O₂Si [Cm] | G0W0 from r2SCAN | calculated G₀W₀ gap 9.84 eV; vs experimental value: O2Si (amorphous, fused silica): band gap 9.0 eV (298 K)
MgTe₃Zn₂ [Cc], Li at an interstitial site | the study of a defect in HSE06 (with r2SCAN+rVV10's lattice and size correction) | HSE06 donor charge transition level below the conduction band minimum 0.30 eV | HSE06 defect acceptor level above the VBM 2.29 eV | HSE06 energy separation between the deepest defect level and the nearest band edge 0.30 eV
CrAu4 [I4/m] | DFT (r2SCAN) | B_0 144 GPa
GaKTe₂ [Fdd2] | r2SCAN+rVV10 | volume 35 Å³ per atom